Computed values

- Mo4AlSiN2 (space group P-6m2), on the lattice of Ti4AlSiN2: rev-vdW-DF2 density of states N(E) averaged over approximately EF ± 0.2 eV 0.975 states/eV per atom